According to DFT (r2SCAN), V2O2(CN2) (space group P-3m1) has a F_vib(50 K) of 96 meV per atom, a F_vib(100 K) of 95 meV per atom, a F_vib(200 K) of 90 meV per atom, a F_vib(298 K) of 78 meV per atom, a F_vib(600 K) of 10 meV per atom and a F_vib(1000 K) of -131 meV per atom.

At the DFT (r2SCAN) level, LaCr4Se8 (space group R-3m) shows a F_vib(50 K) of 28 meV per atom, a F_vib(100 K) of 24 meV per atom, a F_vib(200 K) of 3 meV per atom, a F_vib(298 K) of -29 meV per atom, a F_vib(600 K) of -171 meV per atom and a F_vib(1000 K) of -418 meV per atom.

According to DFT (r2SCAN), NiPdSi2 (space group P2_1/m) has a F_vib(50 K) of 43 meV per atom, a F_vib(100 K) of 41 meV per atom, a F_vib(200 K) of 28 meV per atom, a F_vib(298 K) of 6 meV per atom, a F_vib(600 K) of -104 meV per atom and a F_vib(1000 K) of -308 meV per atom.

According to r2SCAN+U, CoSO4·H2O (space group C2/c) has a F_vib(50 K) of 140 meV per atom, a F_vib(100 K) of 139 meV per atom, a F_vib(200 K) of 132 meV per atom, a F_vib(298 K) of 120 meV per atom, a F_vib(600 K) of 55 meV per atom and a F_vib(1000 K) of -78 meV per atom.

According to DFT (r2SCAN), GdScO3 (space group R-3) has a F_vib(50 K) of 59 meV per atom, a F_vib(100 K) of 58 meV per atom, a F_vib(200 K) of 48 meV per atom, a F_vib(298 K) of 31 meV per atom, a F_vib(600 K) of -60 meV per atom and a F_vib(1000 K) of -237 meV per atom.

At the DFT (r2SCAN) level, Mn3Pd20P6 (space group Fm-3m) shows a F_vib(50 K) of 30 meV per atom, a F_vib(100 K) of 25 meV per atom, a F_vib(200 K) of 3 meV per atom, a F_vib(298 K) of -29 meV per atom, a F_vib(600 K) of -171 meV per atom and a F_vib(1000 K) of -418 meV per atom.

According to DFT (r2SCAN), BiCdO3 (space group R3) has a F_vib(50 K) of 48 meV per atom, a F_vib(100 K) of 45 meV per atom, a F_vib(200 K) of 31 meV per atom, a F_vib(298 K) of 8 meV per atom, a F_vib(600 K) of -104 meV per atom and a F_vib(1000 K) of -308 meV per atom.

At the DFT (r2SCAN) level, Ba3Al5 (space group P63/mmc) shows a F_vib(50 K) of 27 meV per atom, a F_vib(100 K) of 21 meV per atom, a F_vib(200 K) of -2 meV per atom, a F_vib(298 K) of -37 meV per atom, a F_vib(600 K) of -186 meV per atom and a F_vib(1000 K) of -443 meV per atom.

At the r2SCAN+rVV10 level, CaFe2O4-type BaDy2S4 shows a F_vib(50 K) of 32 meV per atom, a F_vib(100 K) of 28 meV per atom, a F_vib(200 K) of 9 meV per atom, a F_vib(298 K) of -21 meV per atom, a F_vib(600 K) of -155 meV per atom and a F_vib(1000 K) of -392 meV per atom.

At the DFT (r2SCAN) level, Ca4HoO(BO3)3 (space group Cm) shows a F_vib(50 K) of 86 meV per atom, a F_vib(100 K) of 85 meV per atom, a F_vib(200 K) of 76 meV per atom, a F_vib(298 K) of 61 meV per atom, a F_vib(600 K) of -18 meV per atom and a F_vib(1000 K) of -175 meV per atom.

At the DFT (r2SCAN) level, Cr4AlB6 MAB phase shows a F_vib(50 K) of 91 meV per atom, a F_vib(100 K) of 91 meV per atom, a F_vib(200 K) of 87 meV per atom, a F_vib(298 K) of 77 meV per atom, a F_vib(600 K) of 17 meV per atom and a F_vib(1000 K) of -116 meV per atom.

At the r2SCAN+rVV10 level, MoSeS (space group P-3m1) shows a F_vib(50 K) of 46 meV per atom, a F_vib(100 K) of 44 meV per atom, a F_vib(200 K) of 32 meV per atom, a F_vib(298 K) of 11 meV per atom, a F_vib(600 K) of -95 meV per atom and a F_vib(1000 K) of -293 meV per atom.